Calculated properties

[DFT (PBEsol)] rhombohedral LaPaO4 (R-3m): shear elastic modulus = 82 GPa, Young's modulus = 215 GPa